DFT results

When tetragonal Ga4 N1 P2 Sb1 [P-4m2] is calculated with SevenNet-l3i5 (machine-learned potential), the bulk modulus K is 74 GPa.